Relaxed structures from a DFT study of interstitial H near the interface of HfO2/SiO2 on Si(001) (model 2)

They can include metastable forms and reference structures, such as a clean host or a free molecule. Learned potentials proposed many of the starting structures, and made any amorphous part.

A periodic cell (H5Hf33O130Si122, net moment 1 μB), relaxed in r2SCAN:
290
Lattice="10.8885 0 0 0 10.8885 0 -0.2638 -0.329 39.0348" pbc="T T T"
O 7.937 8 0.17
O 2.717 8.081 0.245
O 2.576 2.64 0.312
Si 9.018 9.184 0.527
Si 7.476 1.678 0.588
Si 1.638 6.894 0.57
Si 6.825 6.893 0.649
H 5.027 1.189 0.719
Si 1.553 1.438 0.717
Si 9.042 3.501 0.676
Si 3.824 9.206 0.712
Si 3.714 3.719 0.762
Si 5.368 2.364 1.701
Si 10.756 8.018 1.712
Si 8.002 5.236 1.877
Si 10.77 2.545 1.96
Si 2.616 5.325 2.049
Si 5.354 8.049 2.05
Si 2.654 10.744 2.024
Si 8.096 10.781 2.013
Si 9.429 6.644 3.18
Si 1.198 9.344 3.233
Si 4.032 1.22 3.345
Si 6.671 3.878 3.268
Si 1.203 3.962 3.333
Si 9.507 1.16 3.378
Si 4.014 6.645 3.38
Si 6.678 9.461 3.364
Si 8.072 2.554 4.639
Si 2.587 8.018 4.638
Si 8.087 8.02 4.602
Si 2.631 2.597 4.654
Si 5.352 5.238 4.682
Si 10.738 5.325 4.658
Si 10.827 10.681 4.707
Si 5.325 10.764 4.75
Si 1.297 1.198 6.015
Si 9.403 3.935 6.015
Si 6.725 6.646 5.986
Si 1.245 6.66 6.014
Si 9.426 9.348 6.038
Si 3.941 9.367 6.036
Si 6.72 1.23 6.051
Si 3.975 3.931 6.06
Si 10.798 2.563 7.349
Si 5.362 2.583 7.409
Si 2.606 5.31 7.388
Si 8.058 5.298 7.38
Si 5.334 7.99 7.354
Si 10.791 8 7.398
Si 2.618 10.737 7.409
Si 8.064 10.731 7.388
Si 4.001 1.203 8.739
Si 9.435 1.216 8.731
Si 1.253 3.929 8.73
Si 9.423 6.641 8.746
Si 6.695 9.348 8.724
Si 6.715 3.958 8.774
Si 3.974 6.66 8.76
Si 1.25 9.37 8.764
Si 2.644 2.579 10.069
Si 8.119 2.606 10.113
Si 5.336 5.306 10.129
Si 10.767 5.273 10.098
Si 2.622 8.028 10.14
Si 8.06 7.998 10.1
Si 5.348 10.713 10.081
Si 10.742 10.708 10.099
Si 1.251 1.204 11.358
Si 6.745 1.19 11.38
Si 1.213 6.64 11.449
Si 3.996 3.915 11.473
Si 6.716 6.657 11.493
Si 4.005 9.396 11.5
Si 9.383 9.352 11.501
Si 9.458 3.961 11.552
Si 2.573 -0.095 12.759
Si 0.007 2.538 12.802
Si 5.425 2.514 12.755
Si 2.587 5.29 12.782
Si 8.021 10.76 12.832
Si 8.035 5.312 12.923
Si 10.727 7.961 12.856
Si 5.408 8.056 12.865
Si 9.478 1.202 14.11
Si 3.953 1.273 14.093
Si 3.991 6.645 14.088
Si 1.247 9.379 14.092
Si 6.708 3.83 14.236
Si 1.355 3.871 14.228
Si 6.653 9.503 14.319
Si 9.332 6.709 14.361
Si 4.943 4.918 15.318
Si 3.374 3.139 15.43
Si 10.524 4.945 15.384
Si 2.796 8.188 15.363
Si 10.638 10.559 15.437
Si 8.36 2.674 15.536
Si 4.862 10.563 15.544
Si 8.268 8.483 15.695
O 9.406 3.874 15.906
O 3.858 9.314 15.906
O 9.517 9.493 16.018
H 0.4 0.31 16.613
O 2.077 7.477 16.638
O 0.432 5.345 16.728
H 5.246 5.27 16.735
O 8.032 1.9 16.935
O 5.04 0.421 16.993
O 3.781 2.734 17
O 7.55 8.335 17.179
Si 1.179 6.49 17.528
Si 4.636 1.706 17.914
O 0.012 7.372 18.208
Si 7.593 1.472 18.439
O 2.129 5.654 18.546
O 7.547 10.724 18.507
O 6.073 2.087 18.605
Si 7.572 9.112 18.612
O 3.879 7.471 19.094
O 3.579 1.511 19.158
O 8.898 8.635 19.42
O 4.192 9.993 19.424
O 8.641 2.043 19.543
O 6.332 8.531 19.515
Si 10.341 7.918 19.609
Si 3.068 6.212 19.721
Si 4.76 8.564 19.895
Si 3.635 0.353 20.255
O 4.181 5.193 20.257
O 0.577 8.792 20.305
O 10.464 3.823 20.568
O 9.957 6.611 20.562
Si 9.645 2.414 20.8
O 6.789 5.809 20.777
O 2.019 6.588 20.929
O 2.223 -0.107 20.957
O 10.729 1.167 20.989
Si 5.419 5.132 21.295
O 4.264 8.39 21.45
O 4.572 0.717 21.507
O 5.566 3.58 21.68
Hf 8.264 6.719 21.71
Hf 1.95 8.534 21.741
O 6.981 10.489 21.711
Hf 0.253 5.262 21.823
Si 1.009 0.565 21.923
O 8.775 2.465 22.179
O 9.119 8.659 22.221
Si 5.7 0.246 22.52
O 6.836 7.985 22.649
Si 7.722 9.385 22.656
O 0.667 10.042 22.7
O 9.207 5.46 22.823
O 5.085 5.783 22.804
O 1.662 1.608 22.923
O 0.571 7.387 22.986
O 0.009 3.734 23.063
O 2.05 5.048 23.131
O 6.106 1.515 23.457
O 2.926 8.225 23.547
Hf 5.414 3.535 23.619
Hf 4.929 7.739 23.628
O 5.41 10.013 23.691
Hf 9.129 3.349 23.919
Hf 10.367 8.894 24.047
O 8.175 10.097 24.039
Hf 1.636 3.217 24.123
O 3.693 2.791 24.306
O 7.209 4.007 24.27
Hf 1.961 6.587 24.478
O 8.95 7.753 24.99
Hf 6.709 0.384 25.219
O -0.11 2.432 25.207
O 3.825 6.549 25.173
O 8.281 1.874 25.262
O 0.651 5.244 25.348
O 6.156 7.512 25.288
O 0.098 10.281 25.423
O 0.66 7.852 25.631
O 5.222 4.347 25.855
O 9.107 4.496 25.917
O 5.846 1.933 26.146
O 2.068 3.367 26.141
Hf 9.972 6.356 26.122
Hf 9.821 0.849 26.279
Hf 3.924 2.687 26.416
Hf 7.183 3.594 26.388
O 5.735 10.017 26.438
Hf 7.487 8.554 26.474
O 8.234 10.478 26.527
Hf 5.171 6.263 26.745
Hf 0.242 3.725 27.021
O 3.317 0.891 27.181
Hf 1.233 9.463 27.158
O 3.108 8.726 27.272
O 6.858 5.23 27.519
O 8.953 7.542 27.494
O 9.739 2.343 27.674
O 0.063 0.065 27.883
O -0.146 5.573 27.863
O 6.235 7.755 27.855
Hf 4.525 10.072 28.129
O 3.823 6.111 28.226
O 7.256 2.792 28.292
O 3.865 3.385 28.323
O 1.126 2.702 28.512
O 0.758 8.067 28.495
Hf 2.841 1.725 29.138
O 6.471 10.069 29.084
Hf 2.734 7.618 29.229
O 2.367 10.224 29.167
Hf 9.932 7.128 29.294
O 4.648 0.831 29.358
Hf 10.49 1.383 29.436
Hf 6.62 1.26 29.546
Hf 7.175 4.486 29.511
O 8.615 0.721 29.596
O 8.886 5.435 29.732
O 4.424 8.571 29.655
Hf 6.376 8.078 29.91
Hf 4.112 4.665 29.986
O 5.908 5.988 29.98
O 8.52 8.381 30.089
O 5.675 3.163 30.25
O 1.435 1.241 30.503
O 2.697 5.959 30.49
O 2.91 3.172 30.805
O 10.496 10.421 30.776
O 10.47 2.845 31.029
O -0.159 6.446 31
O 1.866 8.208 31.036
Hf 1.631 10.179 31.164
Hf 8.518 10.283 31.216
O 7.855 3.806 31.361
O 7.039 1.096 31.482
Hf 9.702 4.718 31.561
O 6.754 9.204 31.661
Hf 1.369 2.705 32.012
O 3.384 10.403 32.027
O 4.939 4.694 32.127
Hf 1.565 6.523 32.228
Hf 6.164 2.851 32.306
O 0.813 4.579 32.466
O 5.419 7.383 32.532
O 1.123 0.711 32.899
O 4.74 1.582 32.891
Si 4.76 5.984 33.123
Si 6.185 8.709 33.106
O 8.857 10.328 33.19
Si 4.202 0.119 33.269
O 9.012 5.389 33.269
O 3.201 6.255 33.333
O 0.595 7.609 33.566
O 5.279 9.881 33.747
O 7.412 8.406 34.129
O 6.598 3.331 34.163
Si 1.677 0.907 34.408
O 1.593 2.607 34.356
O 3.164 0.335 34.538
O 5.631 5.768 34.458
Si 8.553 9.521 34.56
Si 9.255 5.152 34.836
O 10.2 3.817 34.984
Si 0.051 7.65 35.07
Si 6.416 4.551 35.183
O 9.92 8.907 35.197
Si 0.814 3.567 35.502
O 10.055 6.367 35.505
O 0.778 0.382 35.629
O 1.645 4.906 35.731
O 7.891 4.993 35.68
O 7.899 10.383 35.788
O 1.344 7.554 36.082
O 5.495 4.264 36.48
Si 1.938 6.175 36.718
O 0.753 2.66 36.839
O 3.556 6.195 36.9
Si 0.248 1.123 36.979
O 9.536 1.08 37.043
Si 8.368 -0.026 37.254
Si 4.684 5.192 37.52
O 7.165 0.699 38.087
O 1.156 5.885 38.126
O 8.998 9.641 38.142
O 0.841 0.45 38.315
H 9.193 3.575 38.342
O 3.919 4.129 38.441
O 5.754 6.069 38.359
H 4.177 9.453 38.526

A periodic cell (H5Hf33O130Si122, net moment 1 μB), relaxed in r2SCAN:
290
Lattice="10.8885 0 0 0 10.8885 0 -0.2638 -0.329 39.0348" pbc="T T T"
O 2.713 8.041 0.243
O 7.922 7.971 0.189
O 2.634 2.558 0.331
Si 7.311 1.609 0.642
Si 1.623 6.867 0.589
Si 8.994 9.159 0.56
Si 1.538 1.409 0.718
Si 8.935 3.421 0.713
Si 6.81 6.865 0.673
Si 3.813 9.167 0.727
Si 3.71 3.693 0.798
Si 10.751 8.004 1.728
Si 5.429 2.51 1.858
Si 10.74 2.519 1.947
Si 7.997 5.223 1.904
Si 2.64 10.712 2.02
Si 8.065 10.744 2.041
Si 2.589 5.295 2.069
Si 5.338 8.018 2.073
Si 9.435 6.623 3.196
Si 4.058 1.187 3.306
Si 1.176 3.925 3.34
Si 6.666 3.905 3.322
Si 1.193 9.324 3.254
Si 9.493 1.137 3.385
Si 3.997 6.615 3.399
Si 6.67 9.419 3.396
Si 2.637 2.562 4.631
Si 8.09 7.992 4.625
Si 8.074 2.544 4.659
Si 5.342 5.243 4.728
Si 10.737 5.303 4.677
Si 2.581 7.999 4.657
Si 10.82 10.666 4.721
Si 5.322 10.743 4.759
Si 1.304 1.181 6.019
Si 9.406 3.917 6.039
Si 1.244 6.639 6.032
Si 6.727 6.635 6.019
Si 6.72 1.213 6.061
Si 3.965 3.901 6.066
Si 9.427 9.329 6.054
Si 3.94 9.351 6.051
Si 10.81 2.549 7.362
Si 5.362 2.566 7.42
Si 2.608 5.288 7.401
Si 8.062 5.282 7.404
Si 5.338 7.984 7.376
Si 10.793 7.984 7.415
Si 2.619 10.722 7.423
Si 8.067 10.717 7.401
Si 9.443 1.202 8.741
Si 1.259 3.914 8.75
Si 6.702 9.338 8.745
Si 4.005 1.188 8.753
Si 6.716 3.941 8.79
Si 3.98 6.643 8.773
Si 9.427 6.628 8.766
Si 1.255 9.354 8.779
Si 2.655 2.569 10.085
Si 8.129 2.594 10.126
Si 5.346 5.296 10.146
Si 10.775 5.262 10.116
Si 8.069 7.989 10.119
Si 5.355 10.705 10.098
Si 10.75 10.697 10.114
Si 2.631 8.015 10.154
Si 1.262 1.193 11.372
Si 6.756 1.181 11.395
Si 4.007 3.906 11.491
Si 1.223 6.63 11.467
Si 6.727 6.647 11.511
Si 9.394 9.343 11.519
Si 4.015 9.384 11.514
Si 9.467 3.951 11.568
Si 2.587 -0.103 12.772
Si 0.021 2.533 12.815
Si 5.441 2.508 12.771
Si 2.601 5.284 12.799
Si 8.034 10.754 12.848
Si 8.052 5.307 12.943
Si 5.42 8.049 12.881
Si 10.741 7.955 12.875
Si 9.494 1.199 14.122
Si 3.968 1.265 14.105
Si 4.003 6.641 14.106
Si 1.264 9.373 14.109
Si 1.371 3.864 14.243
Si 6.726 3.824 14.254
Si 6.668 9.496 14.335
Si 9.35 6.704 14.383
Si 4.959 4.914 15.331
Si 3.392 3.133 15.442
Si 10.551 4.945 15.409
Si 2.812 8.186 15.386
Si 10.656 10.559 15.449
Si 8.385 2.674 15.553
Si 4.881 10.561 15.56
Si 8.285 8.482 15.713
O 9.428 3.875 15.923
O 3.876 9.315 15.923
O 9.536 9.491 16.027
H 0.419 0.312 16.624
O 0.473 5.339 16.745
H 5.261 5.265 16.748
O 2.093 7.481 16.662
O 8.067 1.894 16.947
O 5.068 0.428 17.002
O 3.804 2.732 17.009
O 7.567 8.344 17.195
Si 1.212 6.483 17.559
Si 4.669 1.713 17.926
O 0.042 7.349 18.248
O 7.573 -0.155 18.527
Si 7.628 1.481 18.456
O 6.108 2.101 18.608
O 2.179 5.656 18.569
Si 7.607 9.12 18.632
O 3.902 7.496 19.117
O 3.623 1.529 19.178
O 8.95 8.661 19.411
O 4.25 10.015 19.431
O 6.372 8.531 19.536
O 8.674 2.063 19.553
Si 10.374 7.921 19.643
Si 3.107 6.229 19.748
Si 4.799 8.582 19.916
Si 3.679 0.364 20.269
O 4.232 5.228 20.289
O 0.624 8.788 20.327
O 10.499 3.855 20.572
O 9.975 6.619 20.599
Si 9.675 2.45 20.812
O 6.833 5.83 20.839
O 2.256 -0.09 20.945
O -0.136 1.195 21.006
O 2.054 6.593 20.956
Si 5.45 5.174 21.354
O 4.61 0.715 21.531
O 4.305 8.423 21.469
O 5.575 3.616 21.73
O 7.028 10.491 21.711
Hf 0.298 5.284 21.842
Hf 8.304 6.733 21.786
Hf 1.993 8.548 21.774
Si 1.05 0.589 21.916
O 8.795 2.526 22.182
O 9.195 8.656 22.176
Si 5.751 0.236 22.528
O 6.929 8.043 22.734
Si 7.846 9.437 22.653
O 0.725 10.075 22.712
O 5.117 5.856 22.835
O 1.724 1.634 22.898
O 9.267 5.472 22.889
O 0.613 7.424 23.014
O 0.063 3.734 23.051
O 2.089 5.074 23.175
O 6.179 1.498 23.462
O 2.983 8.239 23.58
Hf 5.467 3.449 23.655
Hf 4.995 7.761 23.675
O 5.478 10.013 23.713
Hf 9.174 3.397 23.927
O 8.461 10.255 23.919
Hf 1.694 3.229 24.112
Hf 10.393 8.965 24.062
O 3.731 2.721 24.329
O 7.232 4.015 24.313
Hf 1.981 6.629 24.516
O 8.96 7.832 24.968
Hf 6.806 0.283 25.211
O -0.054 2.479 25.199
O 3.823 6.543 25.24
O 8.324 1.903 25.26
O 0.645 5.305 25.37
O 6.164 7.438 25.352
O 0.177 10.331 25.473
O 0.668 7.898 25.678
O 5.243 4.28 25.896
O 9.132 4.533 25.922
O 2.126 3.431 26.13
Hf 9.934 6.436 26.099
Hf 9.854 0.875 26.241
O 5.878 1.87 26.188
Hf 3.944 2.602 26.428
Hf 7.213 3.508 26.404
Hf 7.399 8.629 26.534
O 5.703 10.046 26.546
O 8.297 10.527 26.589
Hf 5.179 6.203 26.757
Hf 0.279 3.826 26.953
O 3.189 0.832 27.173
Hf 1.229 9.515 27.222
O 3.071 8.704 27.342
O 8.971 7.595 27.502
O 9.708 2.457 27.603
O 6.879 5.156 27.56
O -0.149 5.633 27.87
O 6.152 7.708 27.919
O 0.017 0.146 27.95
Hf 4.509 10.034 28.163
O 3.814 3.294 28.344
O 3.8 6.035 28.252
O 7.301 2.708 28.379
O 1.111 2.795 28.504
O 0.772 8.104 28.582
Hf 2.725 1.629 29.125
O 6.466 10.027 29.142
Hf 2.724 7.529 29.239
O 2.333 10.285 29.201
O 4.62 0.847 29.311
Hf 10.368 1.618 29.319
Hf 9.93 7.109 29.265
Hf 7.163 4.462 29.496
Hf 6.594 1.17 29.594
O 4.371 8.546 29.698
O 8.886 5.396 29.763
O 8.687 0.659 29.871
Hf 4.054 4.578 29.957
O 5.845 5.906 30
Hf 6.302 7.99 29.953
O 8.407 8.226 30.121
O 5.652 3.167 30.252
O 1.168 1.181 30.451
O 2.621 5.853 30.491
O 2.861 3.02 30.841
O 10.386 2.939 30.992
O -0.155 6.482 31.02
O 10.53 9.762 31.012
O 2.058 8.19 31.131
Hf 1.584 10.13 31.148
Hf 8.612 10.037 31.25
O 6.795 1.139 31.541
O 7.814 3.856 31.462
Hf 9.699 4.799 31.605
O 6.709 9.194 31.706
O 3.375 -0.185 31.967
Hf 1.263 2.663 31.979
O 4.857 4.618 32.158
Hf 1.566 6.52 32.247
Hf 6.232 2.926 32.253
O 0.789 4.556 32.48
O 5.449 7.28 32.474
O 0.998 0.686 32.884
Si 4.734 5.931 33.122
Si 6.138 8.626 33.109
O 8.781 10.3 33.239
O 8.977 5.442 33.319
Si 4.076 -0.019 33.376
O 4.833 1.473 33.41
O 3.196 6.258 33.367
O 0.551 7.522 33.618
O 5.067 9.659 33.765
O 6.485 3.263 34.215
O 7.333 8.384 34.181
H 5.075 1.79 34.294
Si 1.515 0.853 34.406
O 1.546 2.551 34.372
O 5.623 5.74 34.453
O 2.967 0.17 34.57
Si 8.494 9.489 34.604
Si 9.221 5.135 34.872
O 10.169 3.795 34.963
Si 0.001 7.601 35.116
Si 6.371 4.52 35.207
O 9.857 8.85 35.225
Si 0.774 3.538 35.507
O 0.592 0.378 35.625
O 10.014 6.323 35.595
O 1.617 4.869 35.746
O 7.854 4.923 35.698
O 7.849 10.362 35.831
O 1.303 7.522 36.12
O 5.439 4.241 36.494
Si 1.904 6.139 36.743
O 0.682 2.646 36.852
O 3.523 6.166 36.923
Si 0.144 1.121 37.008
O 9.434 1.091 37.13
Si 8.286 -0.045 37.31
Si 4.653 5.175 37.553
O 7.045 0.64 38.123
O 1.131 5.839 38.152
O 8.953 9.63 38.176
O 0.803 0.443 38.309
H 9.043 3.489 38.364
O 5.739 6.044 38.376
O 3.905 4.102 38.473
H 4.179 9.426 38.55

A periodic cell (H5Hf33O130Si122, net moment 1 μB), relaxed in r2SCAN:
290
Lattice="10.8885 0 0 0 10.8885 0 -0.2638 -0.329 39.0348" pbc="T T T"
O 7.934 7.974 0.178
O 2.725 8.05 0.235
O 2.646 2.561 0.33
Si 9.004 9.166 0.541
Si 7.326 1.616 0.623
Si 1.635 6.877 0.585
Si 1.552 1.413 0.725
Si 8.95 3.427 0.705
Si 6.825 6.868 0.669
Si 3.826 9.174 0.723
Si 3.724 3.698 0.788
Si 10.76 8.012 1.718
Si 5.443 2.514 1.846
Si 10.751 2.524 1.945
Si 8.011 5.226 1.899
Si 2.653 10.715 2.022
Si 8.075 10.75 2.025
Si 2.602 5.301 2.059
Si 5.35 8.022 2.066
Si 9.446 6.629 3.189
Si 1.202 9.327 3.249
Si 4.073 1.193 3.301
Si 1.188 3.932 3.333
Si 6.677 3.908 3.314
Si 9.5 1.139 3.377
Si 4.007 6.62 3.393
Si 6.683 9.425 3.385
Si 2.646 2.566 4.624
Si 8.098 7.995 4.617
Si 8.081 2.545 4.651
Si 5.35 5.244 4.72
Si 10.747 5.306 4.67
Si 2.588 8.001 4.651
Si 10.826 10.669 4.714
Si 5.333 10.746 4.751
Si 1.311 1.184 6.01
Si 9.413 3.92 6.03
Si 1.251 6.641 6.027
Si 6.734 6.638 6.01
Si 9.433 9.331 6.047
Si 3.947 9.354 6.042
Si 6.727 1.215 6.055
Si 3.972 3.904 6.059
Si 10.815 2.549 7.353
Si 5.367 2.566 7.413
Si 2.614 5.288 7.395
Si 8.067 5.282 7.394
Si 5.342 7.985 7.367
Si 10.798 7.984 7.408
Si 2.624 10.723 7.413
Si 8.072 10.717 7.394
Si 4.008 1.188 8.745
Si 9.448 1.202 8.733
Si 1.262 3.914 8.742
Si 6.705 9.338 8.737
Si 6.721 3.941 8.782
Si 3.984 6.644 8.765
Si 9.431 6.628 8.758
Si 1.259 9.355 8.771
Si 2.656 2.567 10.078
Si 8.131 2.593 10.117
Si 5.348 5.294 10.138
Si 10.777 5.261 10.108
Si 2.632 8.014 10.145
Si 8.07 7.987 10.111
Si 5.356 10.703 10.09
Si 10.752 10.695 10.106
Si 1.262 1.192 11.365
Si 6.757 1.179 11.387
Si 4.008 3.904 11.483
Si 1.223 6.629 11.458
Si 6.727 6.646 11.504
Si 9.393 9.341 11.511
Si 4.015 9.382 11.507
Si 9.467 3.949 11.56
Si 2.584 -0.107 12.765
Si 0.019 2.529 12.808
Si 5.439 2.504 12.763
Si 2.599 5.281 12.79
Si 8.031 10.75 12.839
Si 8.049 5.302 12.934
Si 5.418 8.046 12.874
Si 10.739 7.952 12.866
Si 9.491 1.193 14.115
Si 3.966 1.262 14.098
Si 4 6.637 14.099
Si 1.26 9.37 14.101
Si 6.723 3.82 14.245
Si 1.368 3.861 14.235
Si 6.663 9.494 14.327
Si 9.347 6.699 14.374
Si 4.956 4.909 15.324
Si 3.387 3.129 15.434
Si 10.544 4.938 15.399
Si 2.805 8.18 15.378
Si 10.65 10.552 15.443
Si 8.378 2.666 15.545
Si 4.874 10.555 15.554
Si 8.279 8.476 15.704
O 9.423 3.867 15.913
O 3.869 9.307 15.917
O 9.53 9.485 16.021
H 0.413 0.304 16.618
O 0.46 5.33 16.74
H 5.259 5.261 16.741
O 2.081 7.472 16.651
O 8.057 1.888 16.941
O 5.054 0.421 16.998
O 3.794 2.728 17.003
O 7.556 8.336 17.184
Si 1.197 6.478 17.549
Si 4.655 1.707 17.921
O 0.026 7.343 18.238
Si 7.614 1.47 18.448
O 7.556 10.723 18.518
O 6.095 2.093 18.603
O 2.16 5.651 18.564
Si 7.59 9.109 18.622
O 3.875 7.496 19.117
O 3.608 1.525 19.173
O 8.931 8.649 19.404
O 4.235 10.013 19.429
O 8.66 2.048 19.549
O 6.351 8.519 19.523
Si 10.354 7.908 19.634
Si 3.086 6.223 19.744
Si 4.78 8.578 19.911
Si 3.659 0.361 20.264
O 4.215 5.223 20.277
O 0.603 8.775 20.32
O 10.478 3.843 20.569
O 9.957 6.605 20.591
Si 9.659 2.436 20.808
O 6.817 5.809 20.837
O 2.238 -0.093 20.945
O 10.741 1.188 21.006
O 2.034 6.581 20.955
Si 5.426 5.165 21.349
O 4.587 0.71 21.53
O 4.288 8.42 21.466
O 5.543 3.606 21.724
O 7.002 10.47 21.693
Hf 0.279 5.268 21.838
Hf 8.286 6.713 21.779
Hf 1.969 8.539 21.767
Si 1.034 0.581 21.921
O 8.778 2.508 22.179
O 9.169 8.64 22.167
Si 5.732 0.221 22.517
Si 7.816 9.416 22.638
O 6.905 8.023 22.722
O 0.701 10.059 22.701
O 5.09 5.854 22.825
O 1.699 1.616 22.921
O 9.256 5.458 22.886
O 0.046 3.712 23.047
O 0.589 7.412 23.011
O 2.065 5.06 23.171
O 6.173 1.485 23.441
Hf 5.456 3.426 23.646
O 2.956 8.23 23.574
Hf 4.967 7.755 23.663
O 5.463 10.005 23.708
Hf 9.159 3.378 23.922
O 8.426 10.23 23.909
Hf 10.36 8.953 24.047
Hf 1.667 3.222 24.127
O 3.707 2.737 24.326
O 7.223 4.02 24.28
Hf 1.958 6.61 24.507
O 8.947 7.807 24.972
Hf 6.798 0.289 25.201
O -0.073 2.472 25.221
O 3.799 6.546 25.237
O 8.314 1.899 25.265
O 6.136 7.462 25.348
O 0.622 5.284 25.366
O 0.147 10.318 25.441
O 0.657 7.883 25.683
O 5.231 4.313 25.879
O 9.108 4.505 25.94
O 5.86 1.899 26.123
O 2.104 3.423 26.149
Hf 9.92 6.4 26.103
Hf 9.845 0.872 26.264
Hf 3.941 2.638 26.42
Hf 7.188 3.543 26.375
Hf 7.398 8.627 26.525
O 5.708 10.069 26.552
O 8.288 10.515 26.575
Hf 5.16 6.231 26.756
Hf 0.258 3.777 27
O 3.256 0.868 27.196
Hf 1.21 9.456 27.16
O 3.078 8.721 27.34
O 6.871 5.197 27.539
O 8.958 7.581 27.504
O 9.745 2.371 27.678
O 0.057 0.077 27.915
O -0.161 5.611 27.872
O 6.149 7.737 27.921
Hf 4.509 10.053 28.171
O 7.266 2.754 28.313
O 3.857 3.344 28.345
O 3.794 6.078 28.261
O 1.126 2.745 28.522
O 0.768 8.095 28.572
Hf 2.797 1.687 29.134
O 6.484 10.043 29.152
O 2.376 10.287 29.232
O 4.645 0.845 29.345
Hf 9.929 7.115 29.26
Hf 2.729 7.578 29.253
Hf 10.462 1.435 29.398
Hf 6.606 1.227 29.546
Hf 7.176 4.484 29.467
O 8.622 0.73 29.724
O 4.391 8.558 29.724
O 8.884 5.42 29.766
Hf 6.332 8.036 29.95
Hf 4.088 4.629 29.971
O 5.877 5.929 29.993
O 8.478 8.318 30.147
O 5.687 3.169 30.253
O 1.343 1.252 30.502
O 2.672 5.916 30.515
O 10.513 10.262 30.809
O 2.922 3.108 30.862
O 10.439 2.892 31.027
O -0.134 6.47 31.001
O 1.966 8.228 31.125
Hf 1.623 10.186 31.156
Hf 8.545 10.183 31.206
O 7.852 3.84 31.429
O 6.902 1.124 31.512
Hf 9.732 4.769 31.582
O 6.708 9.233 31.709
O 3.42 -0.214 31.995
Hf 1.328 2.697 32.008
Hf 6.285 2.92 32.239
O 4.919 4.63 32.158
Hf 1.578 6.532 32.25
O 0.815 4.581 32.488
O 5.498 7.286 32.468
O 1.059 0.703 32.907
Si 4.772 5.943 33.117
Si 6.174 8.632 33.112
O 8.836 10.303 33.198
O 9.008 5.411 33.295
O 3.23 6.276 33.344
Si 4.124 -0.031 33.399
O 4.917 1.445 33.397
O 0.576 7.566 33.607
O 5.099 9.639 33.802
O 6.516 3.284 34.197
O 7.387 8.395 34.162
H 5.152 1.78 34.278
Si 1.57 0.874 34.426
O 1.591 2.572 34.392
O 5.644 5.759 34.46
O 3.029 0.205 34.597
Si 8.538 9.511 34.576
Si 9.25 5.138 34.855
O 10.199 3.802 34.973
Si 0.028 7.624 35.107
Si 6.397 4.534 35.2
O 9.894 8.881 35.22
Si 0.802 3.551 35.523
O 0.642 0.391 35.636
O 10.034 6.343 35.56
O 1.64 4.886 35.747
O 7.882 4.936 35.684
O 7.884 10.393 35.794
O 1.326 7.535 36.114
O 5.466 4.246 36.485
Si 1.927 6.155 36.743
O 0.708 2.658 36.865
O 3.545 6.175 36.921
Si 0.172 1.13 37.014
O 9.462 1.098 37.12
Si 8.307 -0.034 37.287
Si 4.672 5.175 37.545
O 7.065 0.652 38.099
O 1.145 5.853 38.146
O 8.957 9.631 38.151
O 0.817 0.444 38.317
H 9.062 3.497 38.358
O 5.756 6.039 38.374
O 3.916 4.098 38.455
H 4.191 9.438 38.548
